compound, space group, theory, result
U2Co2In, P4/mbm, r2SCAN meta-GGA, shear modulus 20 GPa; Young's modulus 57 GPa
Zr₂AsTe, P6₃/mmc, r2SCAN meta-GGA, density 7.03 g/cm³; energy above competing phases -7 meV/atom; cohesive energy 5.32 eV/atom; states at Fermi level 0.42 per eV per atom